Calculated properties

* Ni5CoS8 in F-43m, [110] axis strained by +2.4%, remaining dimensions unchanged: optPBE-vdW electronic density of states near the Fermi level (within about 0.4 eV) 0.613 states/eV per atom
* In5Au6 in C2/m, under uniaxial strain of -3% in the [100] direction: BLYP electronic density of states near the Fermi level (within about 0.4 eV) 0.333 states/eV per atom
* Zr3PtPdNiCd3 in P-62m, on the lattice of Zr3PtPdNiAl3: r2SCAN electronic density of states near the Fermi level (within about 0.4 eV) 0.667 states/eV per atom
* Co4V3TaSi4 in Pm: LDA electronic density of states near the Fermi level (within about 0.4 eV) 0.703 states/eV per atom
* CdCrO6I in P-31m: PBEsol (remark: doubtful) electronic density of states near the Fermi level (within about 0.4 eV) 0.432 states/eV per atom, spin polarization near the Fermi level 50.61 %
* SnAu4GeSb2 in P2/m: r2SCAN electronic density of states near the Fermi level (within about 0.4 eV) 0.397 states/eV per atom
* PbAlPd2 in P21/c: HSE06 electronic density of states near the Fermi level (within about 0.4 eV) 0.280 states/eV per atom
* Al3Ga5N4As4 in R3m: PBEsol electronic density of states near the Fermi level (within about 0.4 eV) 0.101 states/eV per atom